B1 hafnium carbide, +1% axial strain in the [001] direction by PBEsol => density 12.78 g/cm³, mean distance to the nearest neighbour 2.305 Å, shortest distance from Hf to its first shell of neighbours 2.305 Å, longest distance from Hf to its first shell of neighbours 2.331 Å, mean transverse strain -0.161 % [lab value: unstrained HfC (rock salt, Fm-3m): density = 12.67 g/cm³ (theoretical density)]
monoclinic Ge7Si in #12, +1% equibiaxial strain in (001) by PBEsol => volume 22.9 Å³ per atom